Calculated properties

Formula; Space group; System; lab value; Theory; Calculated maximum gap around the Fermi energy [eV]; Calculated gap between the highest occupied and lowest unoccupied levels [eV]
Ba4SiCl4; C2/m; La substituting for Ba (next to 4 Cl and 2 Si), 1 in 12; -; r²SCAN+D4; 0.453; 0.000
TlAlMo2O8; No. 164; -; -; HSE06; 5.567; 5.567
InGaTe2; -; neutral In-on-Ga antisite in a sheet, 36-atom cell; -; HSE03; 1.941; 1.941
NaH2S2O4; No. 5; -; -; DSH; 7.154; 7.154
Cd2Zn5S7; No. 8; Mg atom occupying a Cd lattice site (site 1 of 2), 1 out of 4; -; EV93; 2.591; 2.591
Li3Ta3O8N; No. 1; middle pair; -; HSE06; 4.542; 4.542
SnS2; No. 141; C atom occupying a S lattice site, 1 out of 16; undoped SnS2 (P-3m1): band gap = 2.2 eV (298 K, direct); DD-RSH-CAM; 1.730; 1.730
CsH4AlO2F4; No. 15; neutral H interstitial, supercell size: 24 atoms; -; optPBE-vdW; 3.166; 3.166
SnHfGe2O7; No. 5; Ga atom occupying a Ge lattice site, x_Ga = 16.7%; -; evGW0@r²SCAN; 2.247; 2.159
MgBeSe2; No. 122; As atom occupying a Se lattice site, 1 out of 16; -; r2SCAN; 2.056; 0.595
CsBiNb2O7; Pmc21; N substituting for O (site 4 of 4), 1 in 28; -; PBEsol; 1.847; 0.320
In5Ga3Te4Se4; No. 8; neutral vacant Se site (site 1 of 4), supercell size: 48 atoms; -; HSE06+D3(BJ); 0.935; 0.935